First-principles data

Compound	Space group	Case	Theory	Remark	A_iso(²⁹Si) [MHz]	Anisotropic ²⁹Si hyperfine constant b (A∥ = a + 2b) [MHz]
4H-silicon carbide	-	complex formed by As at the Si position and F at the C position (AsSi–FC), 4H polytype, charge +1, spin 1/2, on the hexagonal site of Si and the quasi-cubic site of C, about C1 symmetry, nucleus: Si with 4 C at 1.88 to 1.89 Å, 2.94 Å from the atom with the most spin	PBEsol on HSE06 geometries	the isotropic part lacks core polarization	-36.3	-1.73
α-quartz silicon dioxide	-	complex formed by N at the O position and S at the O position (NO–SO), charge 0, spin 1/2, about C1 symmetry, nucleus: Si with 3 O at 1.61 to 1.62 Å and 1 N at 1.69 Å, 1.69 Å from the atom with the most spin	PBEsol on HSE06 geometries	the isotropic part lacks core polarization	28.1	-0.89
zincblende Si0.5Ge0.5	F-43m	Mn interstitial (Mn_i), an ordered alloy, charge 0, spin 3/2, about C3v symmetry, nucleus: Si with 4 Ge at 2.38 to 2.40 Å, 4.64 Å from the atom with the most spin, mean of 3 alike	r2SCAN on HSE06 geometries	the ground state is unsure; the isotropic part lacks core polarization	-5.04	-0.41
silicon-I	-	complex formed by a Zn substitutional and the Ni interstitial (Zn_Si–Ni_i), charge -1, spin 1/2, about Cs symmetry, nucleus: Si with 1 Ni at 2.30 Å and 4 Si at 2.35 to 2.45 Å, 2.3 Å from the atom with the most spin	PBEsol on HSE06 geometries	the isotropic part lacks core polarization	-5.73	-7.27
hafnium orthosilicate	I4_1/amd	Sn at the Hf position (SnHf), charge -1, spin 1/2, about D2d symmetry, nucleus: Si with 4 O at 1.61 to 1.63 Å, 3.02 Å from the atom with the most spin, mean of 2 alike	r2SCAN on HSE06 geometries	this charge is never the stable one; the isotropic part lacks core polarization	2.67	-0.77
Si2N2O	Cmc21	Bi on Si's site, charge 0, spin 1/2, about C1 symmetry, nucleus: Si with 1 O at 1.63 Å and 3 N at 1.72 to 1.73 Å, 1.63 Å from the atom with the most spin	r2SCAN on HSE06 geometries	the isotropic part lacks core polarization	15.1	-0.87
β-silicon nitride	P6_3/m	Ir interstitial (Ir_i), charge 0, spin 1/2, about C1 symmetry, nucleus: Si with 4 N at 1.74 to 1.82 Å and 1 Ir at 2.34 Å, 2.34 Å from the atom with the most spin	PBEsol on HSE06 geometries	the isotropic part lacks core polarization	10.5	-0.54